Computed values

r2SCAN run on Bi₂InMgO₆ [R3] finished: In quadrupolar coupling constant CQ (absolute value) = 61.9 MHz, frequency of the uppermost In NQR line = 10.3 MHz